Compound, Space group, System, Method, Remark, Result
MgAuCu2, I4/mmm, "(100) surface, 7.7 Å film", HSEsol+SOC, doubtful: it includes the strain energy of another functional's geometry, surface energy 1.33 J/m2
Nb2Mo3Se10, Cm, "sheet, 1 layer", r²SCAN+D3(BJ), -, formation energy -0.75 eV/atom
RuPt, P4/nmm, "(110) face, t_film = 5.7 Å", BEEF-vdW, -, work function 5.36 eV
Sc2Ru3Ni, R-3m, "Zr_Sc center, 1-in-8 replacement", MACE-MPA-0 (machine-learned potential), -, substitution energy 0.02 eV